{"formula": "Ba3Zn2Bi4", "sg": "C2/m", "xc": "r2SCAN+rVV10", "ε″ (interband, 3 eV)": 16, "ε″ (interband, 5 eV)": 6.0}
{"formula": "CoPtSn4", "sg": "P4/mmm", "xc": "r²SCAN", "ε″ (interband, 0.5 eV)": 42, "ε″ (interband, 0.75 eV)": 25, "ε″ (interband, 1 eV)": 25, "ε″ (interband, 1.25 eV)": 20, "ε″ (interband, 1.5 eV)": 21, "ε″ (interband, 2 eV)": 27}
{"formula": "Au₃In", "sg": "P6₃/mmc", "xc": "r²SCAN", "ε″ (interband, 3 eV)": 9.3, "ε″ (interband, 5 eV)": 4.3}
{"formula": "LaMgCu₄", "sg": "F4̄3m", "xc": "r²SCAN", "ε″ (interband, 3 eV)": 12, "ε″ (interband, 5 eV)": 6.8}